Computed values

Calculations on MoO2Cl2 adsorbed on a full inhibitor layer of (dimethylamino)dimethyl(3,3,3-trifluoropropyl)silane (bound by SiMe2(C2H4CF3)(NMe2) + H* → SiC5H10F3* + C2H7N; 2.1 per nm²), less one molecule per cell, on amorphous SiO2 with 4.1 OH per nm² (1.45 nm² cell) with transition-state theory on rev-vdW-DF2//r2SCAN+rVV10 (remark: not checked against measurements; one patch of a glass that a learned potential made; the slab has a lower form; with estimated vibrations) yield a log10 of the molecular desorption rate constant in s⁻¹ at 250 °C of 12.8.

Calculations on tris(dimethylamino)silane adsorbed on a full inhibitor layer of aniline (bound by aniline → C6H6N* + ½ H2; 5.4 per nm²), less one molecule per cell, on bare Cu(111) (1.48 nm² cell) with transition-state theory on optB88-vdW//r2SCAN+rVV10 (remark: not checked against measurements; with estimated vibrations) yield a log10 of the molecular desorption rate constant in s⁻¹ at 150 °C of 10.9 and a log10 of the molecular desorption rate constant in s⁻¹ at 250 °C of 12.3.

With transition-state theory on optB88-vdW//r2SCAN+rVV10, we obtain for (tert-butylimido)tris(dimethylamido)tantalum adsorbed on a full inhibitor layer of (dimethylamino)trimethylsilane (bound by SiMe3(NMe2) → SiC5H14N* + ½ H2; 1.9 per nm²) on Ru (0001), bare (1.57 nm² surface unit cell) (remark: not checked against measurements; with estimated vibrations) a log10 of the molecular desorption rate constant in s⁻¹ at 150 °C of 9.6, a log10 of the molecular desorption rate constant in s⁻¹ at 250 °C of 11.6 and a log10 of the molecular desorption rate constant in s⁻¹ at 350 °C of 12.9.

With transition-state theory on r2SCAN+rVV10, we obtain for MoO2Cl2 adsorbed on a full inhibitor layer of p-toluidine (bound by toluidine → C7H8N* + ½ H2; 5.6 per nm²) on TiN(100) (clean surface) (1.78 nm² surface unit cell) (remark: not checked against measurements; with estimated vibrations) a log10 of the molecular desorption rate constant in s⁻¹ at 250 °C of 12.7.

With transition-state theory on r2SCAN+rVV10, we obtain for tetrakis(dimethylamido)hafnium adsorbed on a full inhibitor layer of isopropanol (bound by iPrOH + OH* → C3H7O* + H2O; 5.0 per nm²), less one molecule per cell, on amorphous HfO2 surface with an OH density of 6.7 nm⁻² (1.19 nm² surface unit cell) (remark: not checked against measurements; one patch of a glass that a learned potential made; with estimated vibrations) a log10 of the molecular desorption rate constant in s⁻¹ at 150 °C of 11.8.

With transition-state theory on rev-vdW-DF2//r2SCAN+rVV10, we obtain for dichlorobis(cyclopentadienyl)hafnium adsorbed on a full inhibitor layer of butanethiol (bound by BuSH → C4H9S* + ½ H2; 6.1 per nm²), less one molecule per cell, on W (110), bare (1.48 nm² surface unit cell) (remark: not checked against measurements; the reference layer relaxed to a lower form; with estimated vibrations) a log10 of the molecular desorption rate constant in s⁻¹ at 150 °C of 12.3.